Calculated properties

[MACE-MPA-0 (machine-learned potential)] Co4MoTa (P-6m2): single-crystal elastic constant C44 = 74.52 GPa, polycrystalline Poisson's ratio ν (Hill average) = 0.328, aggregate compressional wave velocity VP = 5.402 km s⁻¹, polycrystalline transverse sound velocity = 2.731 km s⁻¹, θD from elastic constants = 392.8 K
[revPBE] SnTiC2 (R-3m), -3.6% biaxial strain in the (0001) plane: cell volume per atom = 11.5 Å3/atom
[SevenNet-l3i5 (machine-learned potential)] SnSiO4 (P-42_1m): bulk modulus B = 210 GPa
[GFN1-xTB (tight binding)] MoW3Se8 (P-6m2), uniaxial strain ∥ [11-20]: +3%, transverse dimensions constant: calculated energy gap = 0.87 eV
[DFT-PBEsol] Hf2N2O (I4/mmm), P = 4.5 GPa: lattice parameter a = 3.927 Å, length of lattice vector c = 10.76 Å, mass density = 8.030 g/cc, average nearest-neighbor distance ⟨dNN⟩ = 1.997 Å
[r2SCAN+D3(BJ)] BiBr3 (P6322), -4.5% biaxial strain in the (0001) plane (remark: doubtful: the result may have an error that comes from the set-up or the analysis): average electron effective mass = 0.63 m₀
[DFT-PBE] Zr3HfO8 (Amm2), (001)-plane biaxial strain: -1%: average electron effective mass = 0.86 m₀
[DFT (LDA)] Co9NbTa2 (P-3m1), uniaxial strain ε = -1.5% along [11-20]: density of states within about 0.4 eV of the Fermi energy = 1.144 states/eV per atom
[PBE+D3(BJ)] Zn3Sb2 (trizinc diantimonide) (Pn-3m), P = 1.5 GPa (remark: doubtful): density of states within about 0.2 eV of the Fermi energy = 0.247 states/eV per atom
[DFT-r2SCAN] Zn2Cd4S3Se3 (P3m1): calculated direct band gap = 1.229 eV
[DFT-PBE] TiTa2W2Cr (C2/m): cell volume per atom = 16.4 Å3/atom
[DFT (LDA)] Sn2TiZrTe8 (P2/m), ε_biax = +1.6% in the (100) plane, all other strains zero: density of states within about 0.4 eV of the Fermi energy = 0.591 states/eV per atom, energy relative to the unstrained structure = 3.687 meV/atom, half-trace of the in-plane stress tensor (compression negative) = 1.139 GPa
[MACE-MPA-0 (machine-learned potential)] Ba2Cs (P6_3/mmc): cell volume per atom = 79.9 Å3/atom
[spline MEAM (force field)] beta-tantalum metal (P4_2/mnm), uniaxial strain ε = -3% along [001]: energy relative to the unstrained structure = 11.24 meV/atom, tension-positive uniaxial stress = -6.611 GPa
[r2SCAN+D3(BJ)] hexagonal La2O3 (P-3m1), +2% uniaxial strain along [0001] (remark: doubtful): hole eff. mass (directional harmonic avg.) = 1.786 m₀
[DFT-PBEsol] Sn2CuAu (Pmma): density of states within about 0.2 eV of the Fermi energy = 0.350 states/eV per atom